Calculated properties

AuInBr4 (P3m1)
functional: optB88-vdW
average DOS within approximately ±0.2 eV of the Fermi level: 1.108 states/eV per atom

Ga4N3Cl3, freestanding sheet, +1% uniaxial strain along the shortest lattice vector
functional: HSE06@PBE
remark: doubtful
E_vac − E_CBM: 3.9 eV

Mg2ZnO3 (Immm, orthorhombic)
functional: rigid-ion Morse (force field)
V/N: 9 Å3/atom

indium monoselenide, freestanding sheet
functional: GGA-PBE
ionization potential: 5.4 eV

Au2InGaO4 (C2/m, monoclinic), uniaxially strained by -3% along [001]
functional: PET-MAD-S 1.6 (machine-learned potential)
E(ε) − E(0): 6.006 meV/atom
uniaxial tensile stress (negative in compression): -4.788 GPa

SrNbO3 (Imma, orthorhombic), at a pressure of 5 GPa
functional: RPBE
average DOS within approximately ±0.2 eV of the Fermi level: 0.254 states/eV per atom

KCu3O2 (R-3m, rhombohedral), in the unit cell of AgCu3O2
functional: GGA-PBEsol
average high-frequency dielectric constant: 5.699
zero-frequency electronic refractive index (directional average): 2.387
optical anisotropy Δn (ne − no): -0.078

Ag2PtH4 (I4/mmm)
functional: GGA-PBEsol
computed bandgap: 0.0 eV

InB7P8 (Pmm2, orthorhombic)
functional: DFT-LDA
average DOS within approximately ±0.4 eV of the Fermi level: 0.079 states/eV per atom

PtCu3Sn4 (P2/m, monoclinic), under biaxial strain of +1% in the (010) plane
functional: PET-OMat-S (machine-learned potential)
V/N: 20 Å3/atom

SnSi2C3 (P3m1, trigonal)
functional: PET-OMAD-S+D3(BJ) (machine-learned potential)
bulk elastic modulus: 185 GPa

Ba3Ga3Si2NbO14 (P321, trigonal)
functional: PET-OMat-S (machine-learned potential)
V/N: 15 Å3/atom